[PBEsol] tetragonal Pd2AuZn3 intermetallic [P4/mmm, tetragonal]: elastic modulus C33 = 168.1 GPa, elastic modulus C44 = 72.67 GPa, direction-averaged Drude plasma frequency = 7.117 eV, in-plane Drude plasma frequency = 6.730 eV, ωp ∥ c = 7.836 eV, direction-averaged ρλ = 10.39 10⁻¹⁶ Ω m²
[PBEsol] tetragonal MgPtPd2 intermetallic [P4/mmm, tetragonal]: elastic modulus C33 = 219.5 GPa, elastic modulus C44 = 91.03 GPa, direction-averaged Drude plasma frequency = 6.122 eV, in-plane Drude plasma frequency = 5.831 eV, ωp ∥ c = 6.668 eV, direction-averaged ρλ = 6.776 10⁻¹⁶ Ω m²
[HISS] InRh2NiC [P4/mmm]: elastic modulus C33 = 336.3 GPa, elastic modulus C44 = 47.50 GPa, Poisson's ratio (Voigt–Reuss–Hill average) = 0.348, longitudinal sound velocity vl (polycrystalline) = 5.833 km/s, vt (polycrystal) = 2.819 km/s, Debye temperature (elastic) = 405.6 K
[PBEsol] ScHf4 [I4/m]: elastic modulus C33 = 131.2 GPa, elastic modulus C44 = 58.24 GPa, highest Γ-point phonon frequency of the simulation cell = 200.8 cm⁻¹, Poisson's ratio (Voigt–Reuss–Hill average) = 0.303, longitudinal sound velocity vl (polycrystalline) = 3.633 km/s, vt (polycrystal) = 1.931 km/s
[PBEsol] hexagonal C2InPTa4 [P-6m2, hexagonal]: elastic modulus C33 = 334.7 GPa, elastic modulus C44 = 151.3 GPa, Poisson's ratio (Voigt–Reuss–Hill average) = 0.259, longitudinal sound velocity vl (polycrystalline) = 5.330 km/s, vt (polycrystal) = 3.041 km/s, Debye temperature (elastic) = 414.5 K
[PBEsol] hexagonal TaOsP (tantalum osmium phosphide) [P-62m, hexagonal]: elastic modulus C33 = 363.2 GPa, elastic modulus C44 = 76.91 GPa, Poisson's ratio (Voigt–Reuss–Hill average) = 0.347, longitudinal sound velocity vl (polycrystalline) = 5.232 km/s, vt (polycrystal) = 2.535 km/s, Debye temperature (elastic) = 350.6 K
[HSE06] tetragonal TiCuAl5 intermetallic [P4/mmm, tetragonal]: elastic modulus C33 = 172.5 GPa, elastic modulus C44 = 51.50 GPa, Poisson's ratio (Voigt–Reuss–Hill average) = 0.301, longitudinal sound velocity vl (polycrystalline) = 6.645 km/s, vt (polycrystal) = 3.546 km/s, Debye temperature (elastic) = 470.0 K
[PBEsol] tetragonal Lu4MgN2Ti2Zn [I4/mmm, tetragonal]: elastic modulus C33 = 211.4 GPa, elastic modulus C44 = 77.45 GPa, Poisson's ratio (Voigt–Reuss–Hill average) = 0.226, longitudinal sound velocity vl (polycrystalline) = 4.892 km/s, vt (polycrystal) = 2.910 km/s, Debye temperature (elastic) = 368.4 K
[r2SCAN] trigonal NaInRuH6 (sodium indium ruthenium hydride) [P312, trigonal]: elastic modulus C33 = 42.63 GPa, elastic modulus C44 = 8.81 GPa, Poisson's ratio (Voigt–Reuss–Hill average) = 0.309, longitudinal sound velocity vl (polycrystalline) = 4.173 km/s, vt (polycrystal) = 2.192 km/s, Debye temperature (elastic) = 326.3 K
[PBEsol] Mn5Co [P-62m]: elastic modulus C33 = 601.6 GPa, elastic modulus C44 = 154.7 GPa, Poisson's ratio (Voigt–Reuss–Hill average) = 0.287, longitudinal sound velocity vl (polycrystalline) = 7.572 km/s, vt (polycrystal) = 4.139 km/s, Debye temperature (elastic) = 633.6 K
[PBEsol] KSrNb2O6 [P4/mmm]: elastic modulus C33 = 401.6 GPa, elastic modulus C44 = 83.92 GPa, Poisson's ratio (Voigt–Reuss–Hill average) = 0.264, longitudinal sound velocity vl (polycrystalline) = 7.944 km/s, vt (polycrystal) = 4.500 km/s, Debye temperature (elastic) = 636.7 K
[PBEsol] tetragonal Pt5Rh intermetallic [P4/mmm, tetragonal]: elastic modulus C33 = 377.9 GPa, elastic modulus C44 = 93.97 GPa, direction-averaged Drude plasma frequency = 7.267 eV, in-plane Drude plasma frequency = 7.530 eV, ωp ∥ c = 6.709 eV, direction-averaged ρλ = 4.356 10⁻¹⁶ Ω m²